Computed values

crystal	space group	system	functional	result	lab value
Ba3 Mo2 O9	R-3m, #166	-	GGA-PBEsol	shear modulus (Hill average) 58.24 GPa; Young's modulus (Hill average) 147.9 GPa; elastic constant C11 213.1 GPa; elastic constant C12 72.32 GPa; elastic constant C13 59.54 GPa	-
fcc Al	-	-	PET-OMat-S (machine-learned potential)	shear modulus (Hill average) 26.90 GPa; Young's modulus (Hill average) 72.19 GPa; elastic constant C11 104.8 GPa; elastic constant C12 61.78 GPa; elastic constant C44 31.21 GPa; Poisson's ratio (Hill average) 0.342	shear modulus = 25 GPa, Young's modulus = 71 GPa (350 K), C11 = 106.75 GPa (single crystal, 298 K), C12 = 62.6 GPa (single crystal, 293 K, ultrasonic), C44 = 28 GPa (fcc), Poisson's ratio = 0.34 (pure, soft)
Ca2 Cd1 O3	P-3m1, #164	-	r2SCAN meta-GGA	shear modulus (Hill average) 66.37 GPa; Young's modulus (Hill average) 169.4 GPa; elastic constant C11 222.8 GPa; elastic constant C12 82.26 GPa; elastic constant C13 79.67 GPa	-
Fe1 Mn1 Nb1 Zr1	F-43m, #216	-	PET-OMat-S (machine-learned potential)	shear modulus (Hill average) 73.47 GPa; Young's modulus (Hill average) 193.7 GPa; elastic constant C11 334.7 GPa; elastic constant C12 99.50 GPa; elastic constant C44 53.12 GPa; Poisson's ratio (Hill average) 0.319	-
Pu1 Si3	P4/mmm, #123	-	SevenNet-0 (machine-learned potential)	shear modulus (Hill average) 33.77 GPa; Young's modulus (Hill average) 95.41 GPa; highest zone-centre vibration of the computed cell 292.9 cm⁻¹; Poisson's ratio (Hill average) 0.413; longitudinal speed of sound in a polycrystal 5.171 km/s; transverse speed of sound in a polycrystal 1.994 km/s	-
Ni2 Pt1 Si1	I-4m2, #119	-	MACE-MPA-0 (machine-learned potential)	shear modulus (Hill average) 42.68 GPa; Young's modulus (Hill average) 120.6 GPa; elastic constant C11 248.3 GPa; elastic constant C12 230.4 GPa; elastic constant C13 203.2 GPa; elastic constant C33 299.7 GPa	-
Ge3 Rb2 Te5	C2/m, #12	-	r2SCAN meta-GGA	shear modulus (Hill average) 8.29 GPa; Young's modulus (Hill average) 21.73 GPa; Poisson's ratio (Hill average) 0.311; longitudinal speed of sound in a polycrystal 2.543 km/s; transverse speed of sound in a polycrystal 1.332 km/s; elastic Debye temperature 133.7 K	-
Al4 Ca2 Cu1 Pt1	Amm2, #38	keeping the Ba2PtCuAl4 lattice	SevenNet-l3i5 (machine-learned potential)	shear modulus (Hill average) 11.41 GPa; Young's modulus (Hill average) 28.04 GPa; Poisson's ratio (Hill average) 0.228; longitudinal speed of sound in a polycrystal 2.918 km/s; transverse speed of sound in a polycrystal 1.732 km/s; elastic Debye temperature 197.0 K	-